r2SCAN+rVV10 gives the band of the O-H stretch of OH bonded to Si (one mode per cell) at the reacting site before the step O-SiMe3* + Sn(NMe2)4 → O-Sn(NMe2)3* + SiMe3(NMe2) (earlier: SiMe3(NMe2) binds at O-H and loses NMe2 as HNMe2) on hydroxylated α-cristobalite SiO₂(101) (single silanols, 4.9 OH/nm²) (simulation cell of 1.6 nm²) an average length of the bonds undergoing the stretching vibration of 0.963 Å and a Cartesian interatomic force constant along the bond of 48.9 eV/Å².